{"formula": "clean Ru(0001) versus OH/NH-terminated β-Si₃N₄(0001) (6.0 and 6.0 nm⁻², respectively)", "case": "initial uptake of bis(ethylcyclopentadienyl)ruthenium after the inhibitor (dimethylamino)trimethylsilane (100 Pa; a full layer wherever it stays), 10 Pa precursor partial pressure", "xc": "transition-state theory on r²SCAN+rVV10 (no better than guessing on published processes)", "remark": "this method missed its lab check on sticking probabilities; first steps on ideal surfaces, not a film's selectivity; the slab has a lower form; this approach missed its lab check on selectivity; uptake on Ru(0001) is rough; uptake on hydroxylated Si3N4 may be too high", "log10(rate on Ru(0001) / rate on hydroxylated Si₃N₄) at 150 °C": 33.8, "log10(rate on Ru(0001) / rate on hydroxylated Si₃N₄) at 250 °C": 27.2, "log10(rate on Ru(0001) / rate on hydroxylated Si₃N₄) at 350 °C": 22.6}